DFT results

gas-phase abstraction Ni(tmeda)Cl2 + H → Ni(CH3N(CH2)CH2CH2N(CH3)CH3)Cl2 + H2, tmeda: tetramethylethylenediamine by transition-state theory with Eckart tunneling on ωB97M-V//ωB97X-D3(BJ) (remark: not checked against measurements; spin-contaminated) -> log10(k∞/cm³ molecule⁻¹ s⁻¹) at 100 °C -19.8, log10(k∞/cm³ molecule⁻¹ s⁻¹) at 200 °C -18.2, log10(k∞/cm³ molecule⁻¹ s⁻¹) at 300 °C -17.1, log10(k∞/cm³ molecule⁻¹ s⁻¹) at 400 °C -16.3